Simulation summary

Calculations on K3YSi2O7 in P63/mmc, no. 194 with HSE06 yield a calculated minimum direct energy gap of 5.18 eV and a calculated SOC-corrected band gap of 5.18 eV. Calculations on cobalt scandium bromide (CoSc6Br10) in P-1, no. 2 with HSE06 yield a calculated minimum direct energy gap of 1.01 eV. With HSE06, we obtain for Fe3TiSn2(PO4)6 in R3, no. 146 a calculated minimum direct energy gap of 1.31 eV and a calculated SOC-corrected band gap of 1.31 eV. With HSE06, we obtain for C16H16BrNO5 in P21 a calculated minimum direct energy gap of 4.27 eV and a calculated SOC-corrected band gap of 4.20 eV. Calculations on NiSe2O5 in C2/c with HSE06 yield a calculated minimum direct energy gap of 3.66 eV. Calculations on C22H10Br2F4 in P-1, no. 2 with HSE06 yield a calculated minimum direct energy gap of 3.19 eV and a calculated SOC-corrected band gap of 3.19 eV. Calculations on copper indium gallium sulfide (Cu2InGaS4) in I-42m, no. 121 with HSE06 yield a calculated minimum direct energy gap of 1.43 eV and a calculated SOC-corrected band gap of 1.41 eV. Calculations on C6H4N2O in P21/c, no. 14 with HSE06 yield a calculated minimum direct energy gap of 3.43 eV and a calculated SOC-corrected band gap of 3.38 eV. Calculations on potassium yttrium niobium bromide (KYNb6Br18) in R3, no. 146 with r2SCAN+rVV10 yield a calculated minimum direct energy gap of 1.20 eV. With r2SCAN, we obtain for KAsSeO6 in P312, no. 149 a calculated minimum direct energy gap of 3.79 eV. Calculations on AgScSe2 in P-3m1 with GW (G0W0 from r2SCAN) yield a calculated minimum direct energy gap of 2.38 eV, a quasiparticle weight at the valence band maximum of 0.77, a spectral weight of the quasiparticle peak at the CBM of 0.74, a calculated SOC-corrected band gap of 1.61 eV and a calculated lowest direct bandgap including spin-orbit interaction of 2.36 eV. Calculations on PdF3 in P321 with HSE06 yield a calculated minimum direct energy gap of 0.41 eV. Calculations on Ag2ZnSeBr2 in Cmc21, no. 36 with r2SCAN+rVV10 yield a calculated minimum direct energy gap of 1.51 eV. With r2SCAN+rVV10, we obtain for C8H5FeNO2 in P212121, no. 19 a calculated minimum direct energy gap of 3.53 eV. Calculations on cesium niobium vanadium oxide (CsNbV2O8) in P21/m, no. 11 with HSE06 yield a calculated minimum direct energy gap of 4.03 eV and a calculated SOC-corrected band gap of 4.01 eV. Calculations on potassium tin vanadium chloride (KSn2VCl8) in P-1, no. 2 with HSE06 yield a calculated minimum direct energy gap of 2.53 eV and a calculated SOC-corrected band gap of 2.42 eV. With HSE06, we obtain for cesium silver manganese bromide (Cs3AgMn2Br8) in P-3m1, no. 164 a calculated minimum direct energy gap of 3.78 eV. Calculations on C12H10ClF3O3 in P-1, no. 2 with r2SCAN+rVV10 yield a calculated minimum direct energy gap of 3.06 eV. With HSE06, we obtain for rubidium lithium cobalt oxide (RbLiCoO3) in Cmcm, no. 63 a calculated minimum direct energy gap of 1.89 eV. Calculations on Bi(CO3)F in P-62m, no. 189 with r2SCAN yield a calculated minimum direct energy gap of 3.83 eV and a calculated SOC-corrected band gap of 3.02 eV. With HSE06, we obtain for CrSnSbO6 in P-31c, no. 163 a calculated minimum direct energy gap of 3.13 eV and a calculated SOC-corrected band gap of 2.88 eV. With HSE06, we obtain for cesium zinc iodide (CsZnI3) in Cmc21, no. 36 a calculated minimum direct energy gap of 4.09 eV, a calculated SOC-corrected band gap of 3.78 eV and a calculated lowest direct bandgap including spin-orbit interaction of 3.78 eV. With HSE06, we obtain for C4H14GaN in Pnma, no. 62 a calculated minimum direct energy gap of 6.73 eV and a calculated SOC-corrected band gap of 6.63 eV. Calculations on PaBr4F in I4/m, no. 87 with r2SCAN+rVV10 yield a calculated minimum direct energy gap of 2.05 eV and a calculated SOC-corrected band gap of 1.81 eV.